| Compound | System | Theory | Remark | Reaction enthalpy at 298 K [eV] |
|---|---|---|---|---|
| reaction Pt(CH3)3Cp(g) + 8 H2O(g) → Pt(s) + 8 CO(g) + 15 H2(g) | - | ωB97M(2) with measured sublimation enthalpies | the same calculation in ωB97M-V missed its lab check | 8.74 |
| reaction Ru(CH2CHCHCH2)(PhEt)(g) + 8 N2O(g) → Ru(s) + PhEt(g) + 4 CO2(g) + 3 H2(g) + 8 N2(g) | PhEt: ethylbenzene | ωB97M(2) with measured sublimation enthalpies | the same calculation in ωB97M-V missed its lab check | -24.47 |
| decomposition of W(C₆H₆)₂(g) into W(s) and 2 C₆H₆(g) | - | ωB97M-V with measured sublimation enthalpies | this method missed its lab check | -2.88 |
| reaction Rh(acac)(cod)(g) + 3/4 (CH3)3CNH2(g) → Rh(s) + 15/4 CH3CHCH2(g) + 2 CH2CO(g) + 3/4 HCN(g) | acac: acetylacetonate, cod: 1,5-cyclooctadiene | ωB97M(2) with measured sublimation enthalpies | the same calculation in ωB97M-V missed its lab check | 4.82 |
| reaction Ni(Me-amd)2(g) + 4 H2O2(g) → Ni(s) + 4 CO2(g) + 4 HCN(g) + 11 H2(g) | Me-amd: N,N'-dimethylacetamidinate | ωB97M-V with measured sublimation enthalpies | this method missed its lab check | -6.10 |